Calculated properties

Crystal, Symmetry, Case, Theory, Remark, Result
NaZrS2, #166, -, DFT-PBEsol, -, ab-plane ρ × λ 12.46 10⁻¹⁶ Ω m²; ρ0λ along c 149.7 10⁻¹⁶ Ω m²
SiSe2, #140, -, r2SCAN+D3(BJ), -, E − E(I-42d) 26.27 meV per atom
MoSi2-type Ti2Pd, -, uniaxially strained by -0.75% along [100], PBEsol+SOC, -, D(E) averaged from about 0.2 eV below to about 0.2 eV above EF 0.655 states/eV per atom; mean magnitude of the group velocity on the Fermi surface 3.959 10⁵ m/s
RuPt, #164, constrained to the RuNi lattice, MS-B86bl, -, calculated E_gap 0.00 eV
LaCo2NiCu2, #66, -, DFT-HSE06, doubtful: it includes the strain energy of another functional's geometry, alloy formation enthalpy from the P6/mmm parent compounds LaNi3Cu2 and LaCo3Cu2 -27.82 meV per atom
ScBi3Se2Te4, #6, -, mTASK, -, effective mass of electrons 0.28 m_e
TaTiGe, #139, -, vdW-DF2, -, D(E) averaged from about 0.2 eV below to about 0.2 eV above EF 0.596 states/eV per atom
PbSn4SeTe4, #107, -, PET-OMAD-S (machine-learned potential), without LO-TO splitting, maximum zone-center phonon frequency (no LO-TO splitting) 120 1/cm
CsCl-type RhIn, Pm-3m, -, r2SCAN+SOC, -, D(E) averaged from about 0.4 eV below to about 0.4 eV above EF 0.490 states/eV per atom
ordered Mg0.5Hg0.5GeTe2, #10, -, DFT-PBEsol, -, "theoretical density 6.985 g/cm^3; mean nearest-neighbor separation 2.934 Å; length of lattice vector a 7.270 Å; lattice parameter b 4.194 Å; unit-cell parameter c 7.329 Å; ∠(a, c) of the conventional cell 110.5 deg"
PtSe2Cl6, #2, -, r2SCANh, -, calculated E_gap 2.49 eV
Lu2Al2GaN5, #166, -, DFT-HSE06, -, calculated E_gap 2.18 eV